Simulation summary

1. W(110) with a (2×1) array of threefold-coordinated O adatoms at a coverage of 0.5 ML, MoCl5 adsorbed on a full inhibitor layer of butanethiol (bound by BuSH → C4H9S* + ½ H2; 5.3 per nm²), less one molecule per cell,, 1.70 nm² supercell, gas pressure 10 Pa: transition-state theory on rev-vdW-DF2//r²SCAN+rVV10 (remark: not checked against measurements; each molecule is taken to wait as the bound ion; the adsorbed precursor is ionized, so this holds only at about one per cell; the reference layer relaxed to a lower form; with estimated vibrations) common logarithm of the fraction of sites occupied by the intact molecule at equilibrium at 400 °C, disregarding reactions -3.4
2. a-Al2O3 slab with 7.2 surface OH per nm², reaction [C6H6N]* + ZnEt2 → Et* + [C6H6N]ZnEt (ZnEt2 = diethylzinc) at a full inhibitor layer of aniline (bound by aniline + OH* → C6H6N* + H2O; 4.5 per nm²), in-plane cell area 1.11 nm²: r²SCAN+rVV10 (remark: one patch of a glass that a learned potential made; the slab has a lower form) partial charge of the reacting Al atom at the transition state from Bader analysis 2.53 e, partial charge of the reacting N atom at the transition state from Bader analysis -1.43 e, partial charge of the reacting Zn atom at the transition state from Bader analysis 0.94 e, partial charge of the reacting C atom at the transition state from Bader analysis -0.70 e
3. pristine Ru(10-10), reaction Hf(NMe2)4 → C8H23HfN4* + H* (by C-H scission; Hf(NMe2)4 = tetrakis(dimethylamido)hafnium) at a full inhibitor layer of aniline (bound by aniline → C6H6N* + ½ H2; 3.3 per nm²), less one molecule per cell,, in-plane cell area 0.92 nm²: rev-vdW-DF2//r²SCAN+rVV10 (remark: not checked against measurements; its electronic state is in doubt; r2SCAN+rVV10's magnetism here may be an artefact) ETS relative to the separated reactants -0.31 eV, shift of the transition-state energy by the inhibitor, inhibited less uninhibited surface, each at its best site 3.54 eV, reaction energy to the adsorbed products, relative to the separated reactants -1.00 eV
4. TiN (100), bare, Mo(CO)6 adsorbed on a full inhibitor layer of bis(dimethylamino)dimethylsilane (bound by SiMe2(NMe2)2 → SiC4H12N* + C2H6N*; 1.1 per nm²), less one molecule per cell,, in-plane cell area 1.78 nm²: transition-state theory on r²SCAN+rVV10 (remark: not checked against measurements; its electronic state is in doubt; with estimated vibrations) Arrhenius activation energy for molecular desorption (250 °C) 1.81 eV, log10 of the prefactor of molecular desorption in s⁻¹ at 250 °C 18.9, log10 of the first-order rate constant for molecular desorption in s⁻¹ at 150 °C -2.7, log10 of the first-order rate constant for molecular desorption in s⁻¹ at 250 °C 1.4, log10 of the first-order rate constant for molecular desorption in s⁻¹ at 350 °C 4.2
5. a-SiO2 (4.1 Si-CH3/nm²), reaction Hf(NEtMe)4 → Hf(NEtMe)3* + NEtMe* (opening one of the surface's Si-O bonds; Hf(NEtMe)4 = tetrakis(ethylmethylamido)hafnium), 1.45 nm² supercell, gas pressure 10 Pa: transition-state theory on HSE06-D3(BJ)//r²SCAN+rVV10 (remark: r2SCAN+rVV10 missed its lab check on sticking probabilities; a lower path may exist; may include the release of crowding strain; one patch of a glass that a learned potential made; the saddle covers only part of the step; the slab may have a lower form) Arrhenius Ea of the reaction from the adsorbed state at 250 °C 1.86 eV, log10 k_fwd (k_fwd in s⁻¹, adsorbed reactant) at 250 °C -10.8, log10(k_−1/s⁻¹) for the reverse step at 250 °C -4.9, log10 of the reaction probability at 250 °C -21.3
6. non-crystalline HfO2 with an areal fluorine density of 6.7 atoms nm⁻², reaction F* + HfCp(NMe2)3 → NMe2* + Hf(C5H5)F(NMe2)2 (HfCp(NMe2)3 = (cyclopentadienyl)tris(dimethylamido)hafnium), 1.19 nm² supercell, gas pressure 10 Pa: transition-state theory on HSE06-D3(BJ)//r²SCAN+rVV10 (remark: r2SCAN+rVV10 missed its lab check on sticking probabilities; one patch of a glass that a learned potential made; the saddle may be that of another motion; the slab has a lower form) Arrhenius Ea of the reaction from the adsorbed state at 250 °C 1.05 eV, log10 k_fwd (k_fwd in s⁻¹, adsorbed reactant) at 250 °C 4.9, log10(k_−1/s⁻¹) for the reverse step at 250 °C 7.6, log10 of the reaction probability at 250 °C 0.0
7. Cu native-oxide surrogate, Cu2O(100) with 5.6 bridging OH per square nanometer, reaction Ru(EtCp)2 → C14H17Ru* + H* (by C-H scission, and then H2O leaves to the gas; Ru(EtCp)2 = bis(ethylcyclopentadienyl)ruthenium) at a full inhibitor layer of 3-hexyne (bound by hexyne + H* → C6H11*; 2.8 per nm²), less one molecule per cell,, 1.43 nm² supercell, gas pressure 10 Pa: transition-state theory on r²SCAN+rVV10 (remark: not checked against measurements; with estimated vibrations) Arrhenius Ea of the reaction from the adsorbed state at 250 °C 1.51 eV, log10 of the prefactor of the reaction from the adsorbed state in s⁻¹ at 250 °C 13.5, log10 k_fwd (k_fwd in s⁻¹, adsorbed reactant) at 250 °C -1.1, log10(k_−1/s⁻¹) for the reverse step at 250 °C 11.8, log10 of the reaction probability at 250 °C -9.9
8. pristine Mo(110), triisobutylaluminium adsorbed on a full inhibitor layer of butanethiol (bound by BuSH → C4H9S* + ½ H2; 5.9 per nm²), in-plane cell area 1.54 nm²: transition-state theory on optB88-vdW//r²SCAN+rVV10 (remark: not checked against measurements; with estimated vibrations) log10 of the first-order rate constant for molecular desorption in s⁻¹ at 150 °C 9.4, log10 of the first-order rate constant for molecular desorption in s⁻¹ at 250 °C 11.4, log10 of the first-order rate constant for molecular desorption in s⁻¹ at 350 °C 12.6
9. non-crystalline RuO2 skin on Ru(0001) carrying 3.8 OH groups per nm² (native oxide of ruthenium, modelled), MoO2Br2 adsorbed, 1.57 nm² supercell, gas pressure 10 Pa: transition-state theory on r²SCAN+rVV10 (remark: not checked against measurements; includes a change of the surface's moments; one patch of a glass that a learned potential made; the adsorbed molecule has a nearly broken bond) common logarithm of the fraction of sites occupied by the intact molecule at equilibrium at 250 °C, disregarding reactions 0.0
10. dimerized Si(100)-(2×1) surface saturated with one H atom per dimer atom, bis(cyclopentadienyl)nickel adsorbed, in-plane cell area 1.18 nm²: transition-state theory on r²SCAN+rVV10 (remark: not checked against measurements) Arrhenius activation energy for molecular desorption (250 °C) 0.39 eV, log10 of the prefactor of molecular desorption in s⁻¹ at 250 °C 16.1, log10 of the first-order rate constant for molecular desorption in s⁻¹ at 150 °C 11.4, log10 of the first-order rate constant for molecular desorption in s⁻¹ at 250 °C 12.3, log10 of the first-order rate constant for molecular desorption in s⁻¹ at 350 °C 12.9
11. bare Cu(111) versus amorphous Si3N4 with 4.3 NH2 and 4.3 NH per nm², initial uptake of bis(acetylacetonato)dioxomolybdenum with no inhibitor, precursor at 10 Pa: transition-state theory on r²SCAN+rVV10 (no better than guessing on published processes) (remark: this method missed its lab check on sticking probabilities; first steps on ideal surfaces, not a film's selectivity; one patch of a glass that a learned potential made; the slab has a lower form; this approach missed its lab check on selectivity; uptake on Cu(111) may be too high; uptake on Si3N4 may be too low) log10 of the uptake rate ratio of Cu(111) to Si3N4 at 150 °C 1.2, log10 of the uptake rate ratio of Cu(111) to Si3N4 at 250 °C 2.2, log10 of the uptake rate ratio of Cu(111) to Si3N4 at 350 °C 3.0
12. bare Cu(111), bis(cyclopentadienyl)nickel adsorbed on a full inhibitor layer of aniline (bound by aniline → C6H6N* + ½ H2; 5.4 per nm²), 1.48 nm² cell: r²SCAN+rVV10 smallest adsorbate–inhibitor H–H separation 2.11 Å, vertical distance of the precursor's Ni above the undisturbed layer's highest heavy atom 3.7 Å, Bader charge of the adsorbate 0.05 e
13. amorphous Si3N4 surface with 4.3 NH2 nm⁻² and 4.3 NH nm⁻², tricarbonyl(trimethylenemethane)ruthenium adsorbed on a full inhibitor layer of pinacolborane (bound by HBpin + H* → BC6H12O2* + H2; 1.7 per nm²), less one molecule per cell,, 1.16 nm² supercell, gas pressure 10 Pa: transition-state theory on ωB97M-V//r²SCAN+rVV10 (remark: not checked against measurements; one patch of a glass that a learned potential made; the slab has a lower form; with estimated vibrations) common logarithm of the fraction of sites occupied by the intact molecule at equilibrium at 250 °C, disregarding reactions -5.9
14. GaN(0001) with three OH and one H2O per four surface Ga atoms, inhibitor layer of butanethiol (bound by BuSH + OH* → C4H9S* + H2O), in-plane cell area 1.05 nm²: r²SCAN+rVV10 (remark: this method missed its lab check on layers' densities and losses; another form might fill its gaps; the slab has a lower form; this layer may not form) saturated surface coverage, with filling stopped when sites run out or the energy gain per further molecule is more than 0.6 eV below that of the first 2.9 molecules per nm²
15. w-CoO(0001) with a bridging OH density of 5.7 × 10¹⁴ cm⁻² (Co native oxide model), reaction [C4H9O3P]* + HfCl4 → Cl* + [C4H9O3P]HfCl3* at a full inhibitor layer of butylphosphonic acid (bound by BuPO3H2 → PC4H10O3* + H*; 2.8 per nm²), less one molecule per cell,, in-plane cell area 1.40 nm²: HSE06-D3(BJ)//r²SCAN+rVV10 (remark: not checked against measurements) reaction energy to the adsorbed products, relative to the separated reactants -2.41 eV
16. clean C54-TiSi2(001), reaction Hf(MeCp)2Me(OMe) → Hf(MeCp)2(OMe)* + Me* (Hf(MeCp)2Me(OMe) = methoxo(methyl)bis(methylcyclopentadienyl)hafnium), in-plane cell area 1.57 nm²: optB88-vdW//r²SCAN+rVV10 (remark: not checked against measurements; its electronic state is in doubt; other bonds change too; the slab has a lower form) reaction energy to the adsorbed products, relative to the separated reactants -2.58 eV
17. amorphous TiO2 with 4.1 OH per nm², carrying the product of O-H* + Ru(chd)(CO)3 → O-Ru(CO)3(chd·H)*, reaction Ru(CO)3(chd·H)* + H2 → Ru(CO)2(chd·H)(H2)* + CO, 1.46 nm² cell: r²SCAN+rVV10 (remark: one patch of a glass that a learned potential made) newly formed Ru-H bond length in the product 1.81 Å